Ca2ZnAl3 [R-3m]; DFT (r2SCAN); ρ(300 K) 13 micro-ohm cm
Cd2HgS2Se [Cm]; PET-MAD-S 1.6 (machine-learned potential); mean atomic volume 27 Å3/atom
SrGa3 [R-3m]; PET-OMat-S (machine-learned potential); frequency of the lowest Γ-point optical mode (negative values denote imaginary frequencies) 56.77 cm⁻¹
ordered Sr0.5Ca0.5 [R-3m]; r2SCAN+D3(BJ); density of states within about 0.2 eV of the Fermi energy 1.257 states/eV per atom; average Fermi velocity 3.656 10⁵ m/s